First-principles data

When gaseous CaCl2 (name: calcium dichloride) is calculated with ωB97M-V//ωB97X-D3(BJ), the proportion of Ca 4s character in the extra electron's orbital in the optimised anion structure is 67 %, the excess-electron MO fraction outside the free atoms' occupied AO shells (optimized anion) is 26 % and the rms radius of the added electron's orbital at the anion equilibrium geometry is 2.8 Å.